Simulation summary

Calculations on the reaction Zr-O + NH3 → Zr-NH2 + H-O of one molecule with one Zr-O bond in Zr2Al2O7 in non-crystalline form (at one 2.17 Å bond picked as typical, with the attacked Zr bonded to 7 O, and the leaving O to 1 Al and 2 Zr at angles of 97° and 107° to the bond, at the transition state) with r2SCAN+rVV10 (remark: a learned potential made the glass; other bonds change too; the attacked bond doesn't fully break) yield a distance of the departing oxygen atom from the attacked zirconium atom of 2.23 angstrom, an internuclear distance r between the attacked zirconium and the nitrogen of the attacking molecule of 2.98 angstrom, a N–H distance (N from the molecule, H the transferred atom) of 1.57 angstrom and a separation between the departing oxygen and the hydrogen being transferred of 1.04 angstrom.